First-principles data

- gaseous CoCl2(AsH3)⁻, triplet, in loosely held pieces, anion of: (arsine)dichlorocobalt: ωB97X-D3(BJ) shortest Co-Cl distance 2.175 Å, Co-As distance 3.775 Å